DFT results

Ni3ZnB (Pm-3m); DFT (r2SCAN); energy of formation -0.13 eV/atom